Simulation summary

VCu2O5(011) (space group P21/c)
functional: r2SCAN+U+rVV10
ionization potential: 7.67 eV

YSc5N6 (space group C2/m), (131) surface
functional: r2SCAN
ionization potential: 3.55 eV

Mg2BiO4(311) (space group Fd-3m)
functional: r2SCAN
ionization potential: 4.73 eV

Ag2SiS3 (space group P21/c), (001) surface
functional: r2SCAN
ionization potential: 5.72 eV

MoLaO4(22-1) (space group P21/c)
functional: r2SCAN
ionization potential: 4.10 eV

NpLi4O5(110) (space group I4/m)
functional: r2SCAN
ionization potential: 5.02 eV

SrRb2Br4(110) (space group Pbam)
functional: r2SCAN+rVV10
ionization potential: 5.55 eV

TiS3(001) (space group P21/m)
functional: r2SCAN+rVV10
ionization potential: 5.60 eV

CdHgTe2(001) (space group P-4m2)
functional: r2SCAN+rVV10
ionization potential: 5.47 eV

TbNaO2(100) (space group I41/amd)
functional: r2SCAN
remark: 4f levels left out
ionization potential: 4.61 eV

InZn3AgS5(10-2) (space group P21)
functional: r2SCAN
ionization potential: 6.07 eV

Sc2SrBa2O6(001) (space group I4/mmm)
functional: r2SCAN
ionization potential: 3.83 eV

CdCs2Te2(010) (space group Ibam)
functional: r2SCAN+rVV10
ionization potential: 3.75 eV

CuLuBa2O4(110) (space group P4/mmm)
functional: r2SCAN
ionization potential: 4.39 eV

Zn2CdMgSe4(102) (space group I-42m)
functional: r2SCAN+rVV10
ionization potential: 6.09 eV

MoMgN2(10-10) (space group P63/mmc)
functional: r2SCAN
ionization potential: 3.37 eV